DFT results

| formula | space group | case | theory | remark | result |
|---|---|---|---|---|---|
| La3In4Ge (lanthanum indium germanide) | I4/mcm | - | r2SCAN+SOC | - | N(E) within ~0.4 eV of EF 0.614 states/eV per atom |
| Ti3MnRh2 | P4/mmm | W substituting for Ti (14-fold site), 1 in 12 | HSE06 | - | N(E) within ~0.4 eV of EF 0.503 states/eV per atom |
| intermetallic Pt7Cu | Fm-3m | substitutional rhenium on the copper site, sublattice concentration 1/4 | PBEsol | doubtful | N(E) within ~0.4 eV of EF 1.143 states/eV per atom |
| hexagonal Ni3In | - | - | TPSS | - | N(E) within ~0.4 eV of EF 1.051 states/eV per atom; spin polarization near EF -25.81 %; largest atomic spin magnetic moment 0.213 μB |